Task: estimate the RPBE//rev-vdW-DF2 result for the reaction AlH(CH3)2Cl* + NiCl* → AlH(CH3)Cl* + Ni(CH3)Cl* on Al-terminated Ni2Al3(10-11).
Answer: activation barrier from the separately adsorbed reactants 1.07 eV

Q: What does RPBE//rev-vdW-DF2 give for the reaction of adsorbed MoCl4 with adsorbed H to give adsorbed MoCl3 and adsorbed HCl on Mo(321) pre-covered with 10.8 H atoms per nm² (cell cross-section 1.11 nm^2) (remark: an adsorbed state may be short-lived; it may split as it lands; the layer rearranges into a higher form than its reference, and a lower one may exist; only an estimate, as no saddle converged)?
A: The activation barrier from the separately adsorbed reactants is 1.75 eV.

Q: What does RPBE//rev-vdW-DF2 give for H transfer from adsorbed NH3 to adsorbed acac, giving Hacac* + NH2*, on Ir(100) (Hacac: acetylacetone (enol), acac: acetylacetonate)?
A: The activation barrier from the separately adsorbed reactants is 1.09 eV.

Q: What does optB88-vdW//rev-vdW-DF2 give for the reaction of adsorbed RhCl(CO)2 with adsorbed Si to give adsorbed Rh(CO)2 and adsorbed SiCl on Rh(211) pre-covered with 3.7 Si atoms per nm² (cell cross-section 1.07 nm^2) (remark: the same calculation in rev-vdW-DF2 missed its lab check on clean surfaces' barriers; a bond is so stretched that an adsorbate may be little more than its pieces; a ligand is bound by another atom than usual; an adsorbed state may be short-lived; it may split as it lands)?
A: The activation barrier from the separately adsorbed reactants is 0.54 eV.

Q: What does r2SCAN+rVV10//rev-vdW-DF2 give for the reaction Ti(CH3CH(CH3)O)* + H* → Ti* + CH3CH(CH3)OH* on Si/Ti-terminated C54-TiSi2(131) (axes a < b < c) (remark: the same calculation in rev-vdW-DF2 missed its lab check; the saddle is only one stage's, and another may be higher; DFT didn't follow the whole path)?
A: The activation barrier from the separately adsorbed reactants is 2.40 eV.

Task: estimate the rev-vdW-DF2 result for the reaction Ru(dmpd)2* + O* → Ru(dmpd)* + CH3C(CH2)CHC(CH3)CH2O* on Ru(10-11) (dmpd: 2,4-dimethylpentadienyl) (remark: this method missed its lab check; the path may rise further; a lower path, on which other bonds change too, may exist; only an estimate, as no saddle converged).
Answer: activation barrier from the separately adsorbed reactants 0.67 eV

Task: estimate the rev-vdW-DF2 result for the elementary step Si2H6(ads) + Br(ads) → SiH3SiH2(ads) + HBr(ads) on tetragonal MoSi2(112) (Si termination) precovered with 6.5 Br nm⁻² (cell cross-section 1.24 nm^2) (remark: this method missed its lab check on clean surfaces' barriers; the surface itself rearranges; the layer has a lower arrangement that the search missed; the barrier may be too high, as the path starts above the reactants' lowest state; the layer rearranges into a higher form than its reference, and a lower one may exist).
Answer: activation barrier from the separately adsorbed reactants 2.09 eV

Task: estimate the RPBE//rev-vdW-DF2 result for the surface reaction Zr(CH3)I3* + H* → ZrI3* + CH4* on D0₂₃-structured ZrAl3(110) terminated by Al.
Answer: activation barrier from the separately adsorbed reactants 0.78 eV